{"compound": "Ca1 Cl9 K3 Mn2", "space_group": "P-3m1, #164", "method": "r2SCAN+U+rVV10", "average K Bader charge [e]": 0.90, "average Ca Bader charge [e]": 1.57, "average Mn Bader charge [e]": 1.47, "average Cl Bader charge [e]": -0.80}
{"compound": "C2 Ni1 Pu1", "space_group": "Amm2, #38", "method": "DFT-r2SCAN", "average Pu Bader charge [e]": 1.57, "average Ni Bader charge [e]": 0.20, "average C Bader charge [e]": -0.89}
{"compound": "Al1 Ge3 Sr1", "space_group": "I4mm, #107", "method": "DFT-r2SCAN", "average Sr Bader charge [e]": 1.42, "average Al Bader charge [e]": 1.44, "average Ge Bader charge [e]": -0.95}
{"compound": "B4 O13 Sr7", "space_group": "C2/c, #15", "method": "DFT-r2SCAN", "average Sr Bader charge [e]": 1.62, "average B Bader charge [e]": 2.37, "average O Bader charge [e]": -1.60}
{"compound": "La1 Mg1 Si3", "space_group": "Cmcm, #63", "method": "DFT-r2SCAN", "average La Bader charge [e]": 1.37, "average Mg Bader charge [e]": 1.59, "average Si Bader charge [e]": -0.98}
{"compound": "Au4 Ga3", "space_group": "I4/mmm, #139", "method": "DFT-r2SCAN", "average Au Bader charge [e]": -0.49, "average Ga Bader charge [e]": 0.65}
{"compound": "Ba1 Hf4 S8", "space_group": "R-3m, #166", "method": "r2SCAN+rVV10", "average Ba Bader charge [e]": 1.55, "average Hf Bader charge [e]": 2.12, "average S Bader charge [e]": -1.25}
{"compound": "Ca2 Sr1", "space_group": "P-3m1, #164", "method": "DFT-r2SCAN", "average Sr Bader charge [e]": 0.49, "average Ca Bader charge [e]": -0.24}